DFT (r2SCAN) run on Ti3SnH (space group Pm-3m), element: H finished: mean binding energy of hydrogen in the compound = 1.00 eV/atom, H-induced volumetric strain with respect to the empty framework = -1.8 %, E_hull of the fully H-depleted phase (that phase excluded from the hull) = 41 meV per atom, magnitude of the volume change on inserting all its H = 1.8 %, avg. E_bind(H) = 1.00 eV